DFT results

When the (100) surface plane of ordered Zr0.5Ti0.5O2 (C2/m, No. 12) (thickness t = 10.3 Å) is calculated with GGA-PBE, the electron affinity (EA) is 4.04 eV.